DFT results

When Ga3Cu2 (space group P-3m1) (+2.25% uniaxial deformation along [0001]) is calculated with PBEsol, the average volume per atom is 15.0 Å^3/atom.

When Hf3CN2 (space group I4/mmm) is calculated with PET-OMAD-S (machine-learned potential) (remark: without LO-TO splitting), the highest Γ-point phonon frequency is 600 1/cm.

When Y3MgO (space group Pm-3m) (at the lattice parameters of MgSc3O) is calculated with HSE06, the calculated electronic band gap is 0.00 eV.

We ran r²SCAN+rVV10 on FePtNi10 (space group C2/m) (-2.4% uniaxial strain along [010], other dimensions held) and found that its density of states within about 0.4 eV of the Fermi energy is 0.935 states/eV per atom, its spin polarization P close to the Fermi level is -69.60 % and its largest local magnetic moment (spin contribution) is 3.222 μ_B.

When HgPbSSe (space group P3m1) is calculated with r2SCAN, the hole effective mass (harmonic mean over directions) is 0.626 m0.

When MoNi2Al3 (space group P4/mmm) is calculated with r2SCAN, the ρλ along the c-axis is 14.29 10⁻¹⁶ Ω m².

We ran PET-OMAD-S (machine-learned potential) on Sc3MgN (space group Pm-3m) and found that its G_Hill is 60.45 GPa, its aggregate Young's modulus Y (VRH) is 149.3 GPa, its C11 is 155.9 GPa, its C12 is 62.93 GPa, its C44 is 72.04 GPa and its Poisson's ratio νH in the Hill approximation is 0.235.

When SrB2C2 (space group I4/mcm) is calculated with LDA, the lowest Γ-point phonon frequency excluding acoustic modes (imaginary reported as negative) is 145.6 1/cm.

When SrYNO (space group P4/mmm) is calculated with PBEsol, the θD^el is 533.4 K.

When TiNi2 (space group Fd-3m) is calculated with LDA, the ΔHf is -0.39 eV per atom.

We ran HSE12s on HfSeH2 (space group R3m) and found that its calculated smallest direct gap is 1.344 eV and its hole effective mass (harmonic mean over directions) is 0.628 m0.

We ran r²SCAN+D3(BJ) on laitakarite (Bi4Se3) (space group R-3m) (+2% biaxial strain in the (0001) plane) and found that its E_strain is 5.409 meV atom⁻¹ and its mean in-plane stress σ∥ (positive = tensile) is 1.399 GPa.